Q: What does r2SCAN+rVV10 give for Cs2AgBr3Cl [Amm2]?
A: The number of 5p electrons per cesium atom in filled states is 6.0, the occupied Cs 5p band centre relative to the VBM is -7.06 eV, the number of 4d electrons per silver atom in filled states is 9.6, the occupied Ag 4d band centre relative to the VBM is -3.70 eV, the number of 4p electrons per bromine atom in filled states is 5.6 and the occupied Br 4p band centre relative to the VBM is -1.69 eV.

Q: What does r²SCAN give for orthorhombic Au3Sb [#59]?
A: The average Bader charge of Au is -0.22 e and the average Bader charge of Sb is 0.66 e.

Q: What does r²SCAN give for tetragonal TiRhAu2 [#129]?
A: The calculated SOC-corrected band gap is 0.00 eV.

Task: estimate the r²SCAN result for CuHPO3·2H2O [P212121].
Answer: energy above hull (E_hull) 114 meV per atom, atomization energy per atom 3.99 eV atom⁻¹ and ρ 2.73 g/cc